Computed values

Hf2Ge (I4/mcm), (101) surface, 8.2 Å film by MS-B86bl (remark: doubtful: it includes the strain energy of another functional's geometry) -> surface energy 2.08 J/m2
Ca4Ga2N (I41/amd), (101) surface, 9.3 Å film by hybrid DFT (HSE06) (remark: doubtful: it includes the strain energy of another functional's geometry) -> surface energy 0.72 J/m2
D1a WNi4(101) surface, film 6.0 angstroms in thickness by MEAM (force field) -> surface energy 2.03 J/m2
Hf5N4(10-11) surface (R-3m), film 8.2 angstroms in thickness by PET-OMAD-S (machine-learned potential) (remark: doubtful: the cells may differ in a second way, such as a distortion that only some of them made, so their differences needn't come from the stated change) -> surface energy 2.30 J/m2
KSr2RuO5(100) surface (Immm), film 7.7 angstroms in thickness by DFT (r2SCAN) (remark: not the ground state) -> surface energy 0.80 J/m2
RuCuAl3(110) surface (I4mm), film 8.8 angstroms in thickness by DFT (r2SCAN) -> surface energy 1.37 J/m2
FrCrSe2(11-20) surface (R3m), film 3.9 angstroms in thickness by DFT (r2SCAN) -> surface energy 0.18 J/m2
HoB12 (Fm-3m), (001) surface, 3.7 Å film by DFT (r2SCAN) (remark: doubtful) -> surface energy 3.84 J/m2
Co2PtNi8(001) surface (C2/m), film 16.1 angstroms in thickness by EAM (force field) -> surface energy 2.25 J/m2
SrCaAuAl(110) surface (Amm2), film 7.8 angstroms in thickness by r²SCAN+D3(BJ)+SOC (remark: doubtful: it includes the strain energy of another functional's geometry) -> surface energy 0.79 J/m2
ordered Cd0.4Zn0.6S0.8Se0.2(100) surface (I-4m2), film 3.9 angstroms in thickness by AM05 (remark: doubtful: it includes the strain energy of another functional's geometry) -> surface energy 0.37 J/m2
IrRh2NiAl4(10-10) surface (R-3m), film 4.8 angstroms in thickness by hybrid DFT (HSE06) (remark: doubtful: it includes the strain energy of another functional's geometry) -> surface energy 2.20 J/m2